Computed values

BiSb₃Te₆ [R-3m] (temperature: 600, bands: hse06, carriers: holes, doping: 19) was studied in AMSET without the carriers' screening of phonons (r2SCAN's bands fitted to HSE06's, with spin-orbit coupling), where its polar optical phonon scattering rate of holes in the pure crystal at 600 K equals 57.9 per ps.

Pt₅SeS₄ [P4₂/m] (temperature: 600, bands: hse06, carriers: holes, doping: 19) was studied in AMSET without the carriers' screening of phonons (r2SCAN's bands fitted to HSE06's, with spin-orbit coupling), where its polar optical phonon scattering rate of holes in the pure crystal at 600 K equals 28.8 per ps and its p-type Seebeck coefficient S (10¹⁹ cm⁻³, 600 K, AMSET) equals 422 μV K⁻¹.

Within AMSET without the carriers' screening of phonons (r2SCAN's bands fitted to HSE06's, with spin-orbit coupling), W₂OsTe₄ [P-1] (temperature: 600, bands: hse06, carriers: holes, doping: 19) is found to have a polar optical phonon scattering rate of holes in the pure crystal at 600 K of 10.4 per ps and a p-type Seebeck coefficient S (10¹⁹ cm⁻³, 600 K, AMSET) of 356 μV K⁻¹.

AuAsTe [C2/c] (temperature: 600, carriers: holes, doping: 19) was studied in DFT (r2SCAN), where its polar optical phonon scattering rate of holes in the pure crystal at 600 K equals 8.9 per ps, its hole deformation potential equals 1.9 eV and its high-frequency dielectric constant used as input to AMSET equals 30.2.

GaAuSe₂ [Ibam] (temperature: 600, bands: hse06, carriers: holes, doping: 19) was studied in AMSET without the carriers' screening of phonons (r2SCAN's bands fitted to HSE06's, with spin-orbit coupling), where its polar optical phonon scattering rate of holes in the pure crystal at 600 K equals 47.0 per ps and its p-type Seebeck coefficient S (10¹⁹ cm⁻³, 600 K, AMSET) equals 264 μV K⁻¹.

Within AMSET without the carriers' screening of phonons (r2SCAN's bands fitted to HSE06's, with spin-orbit coupling), SnZnTe₂ [R3m] (temperature: 600, bands: hse06, carriers: holes, doping: 19) is found to have a polar optical phonon scattering rate of holes in the pure crystal at 600 K of 141.5 per ps and a p-type Seebeck coefficient S (10¹⁹ cm⁻³, 600 K, AMSET) of 315 μV K⁻¹.

Within AMSET without the carriers' screening of phonons (r2SCAN's bands fitted to HSE06's, with spin-orbit coupling), MgSb₂ [I4₁22] (temperature: 600, bands: hse06, carriers: holes, doping: 19) is found to have a polar optical phonon scattering rate of holes in the pure crystal at 600 K of 54.1 per ps and a p-type Seebeck coefficient S (10¹⁹ cm⁻³, 600 K, AMSET) of 437 μV K⁻¹.

Sn₅SeS₄ [Ama2] (temperature: 600, bands: hse06, carriers: holes, doping: 19) was studied in AMSET without the carriers' screening of phonons (r2SCAN's bands fitted to HSE06's, with spin-orbit coupling), where its polar optical phonon scattering rate of holes in the pure crystal at 600 K equals 118.3 per ps and its p-type Seebeck coefficient S (10¹⁹ cm⁻³, 600 K, AMSET) equals 314 μV K⁻¹.

Within AMSET without the carriers' screening of phonons (r2SCAN's bands fitted to HSE06's, with spin-orbit coupling), ZnSiSb2 [I-42d] (temperature: 600, bands: hse06, carriers: holes, doping: 19) is found to have a polar optical phonon scattering rate of holes in the pure crystal at 600 K of 9.0 per ps and a p-type Seebeck coefficient S (10¹⁹ cm⁻³, 600 K, AMSET) of 314 μV K⁻¹.

Within AMSET without the carriers' screening of phonons (r2SCAN's bands fitted to HSE06's, with spin-orbit coupling), tetradymite-type Bi₂Te₂Se [R-3m] (temperature: 600, bands: hse06, carriers: holes, doping: 19) is found to have a polar optical phonon scattering rate of holes in the pure crystal at 600 K of 124.4 per ps and a p-type Seebeck coefficient S (10¹⁹ cm⁻³, 600 K, AMSET) of 248 μV K⁻¹.